Computed values

AuLa3S7Sn (P6_3) by r2SCAN → Sn–S nearest-neighbor distance 2.36 Å, Au–S nearest-neighbor distance 2.43 Å, La–S nearest-neighbor distance 2.93 Å
O6Pb2RaSr (Pmc2_1) by r2SCAN → Pb–O nearest-neighbor distance 2.15 Å, Sr–O nearest-neighbor distance 2.56 Å, Ra–O nearest-neighbor distance 2.71 Å
Au2CaY (P4/mmm) by r2SCAN → Y–Au nearest-neighbor distance 3.04 Å, Ca–Au nearest-neighbor distance 3.21 Å
Au5Ge2In2 (C2/m) by r2SCAN → Au–Ge nearest-neighbor distance 2.56 Å, Au–In nearest-neighbor distance 2.78 Å, Au–Au nearest-neighbor distance 2.89 Å